First-principles data

AM05 predicts that tetragonal AsCoLi in P4/nmm, #129 (remark: doubtful: it includes the strain energy of another functional's geometry) has an E_form of -0.50 eV atom⁻¹.
PBEsol gives cubic Al₂O₆ScY in Fm3̄m, #225 an E_form of -3.16 eV atom⁻¹.
SevenNet-0 (machine-learned potential) gives HfTa2Nb2C5 in R3m an E_form of -0.69 eV atom⁻¹.
rev-vdW-DF2 predicts that tetragonal ordered PbSe₀.₇₅Te₀.₂₅ in P4mm, #99 has an E_form of -0.51 eV atom⁻¹.
PBE predicts that monoclinic HgS₂SeZn₂ in Cm, #8 has an E_form of -0.55 eV atom⁻¹.
PBEsol gives hexagonal ordered CdCl₁.₅Br₀.₅ in P6̄m2, #187 an E_form of -0.89 eV atom⁻¹.
PBE gives tetragonal KLaO₆Ti₂ in P4/mmm, #123 an E_form of -3.07 eV atom⁻¹.
LDA predicts that Al2TeSe in R3m has an E_form of -0.47 eV atom⁻¹.
PBE predicts that monoclinic IrNiPt₂Si₄ in Pm, #6 has an E_form of -0.65 eV atom⁻¹.
r2SCAN gives rhombohedral HgOSiSn in R3m, #160 an E_form of -0.16 eV atom⁻¹.
In experiments on HfO2 (phase not stated), the formation enthalpy is -1145 kJ/mol (298 K). PBEsol gives anatase hafnium oxide (remark: doubtful: it includes the strain energy of another functional's geometry) an E_form of -3.52 eV atom⁻¹.
PBE gives hexagonal Al₃Hf₃Ta₂ in P6₃/mcm, #193 (remark: doubtful: it includes the strain energy of another functional's geometry) an E_form of -0.32 eV atom⁻¹.
PET-OMAD-S (machine-learned potential) gives trigonal B₂C₂Mg in P3̄m1, #164 an E_form of -0.03 eV atom⁻¹.
MACE-MPA-0 (machine-learned potential) predicts that monoclinic Si₁₁Sn in Cm, #8 has an E_form of 0.14 eV atom⁻¹.
PBE predicts that tetragonal AgCo₂ in I4/mcm, #140 (remark: doubtful: it includes the strain energy of another functional's geometry) has an E_form of 0.76 eV atom⁻¹.
PET-MAD-S 1.6 (machine-learned potential) gives tetragonal AlBiCa₄ in P4mm, #99 an E_form of -0.50 eV atom⁻¹.